{"formula": "BeZnIBr3", "sg": "P1", "xc": "HISS+SOC", "remark": "doubtful: it includes the strain energy of another functional's geometry", "mixing enthalpy with respect to I222 BeZnI₄ and I222 BeZnBr₄ [meV per atom]": 1.288}